DFT results

Q: What does GFN1-xTB (tight binding) give for the point defect Pd_i⁰ in Pd (27-atom cell, from the pure elements)?
A: The E_form is 3.5 eV.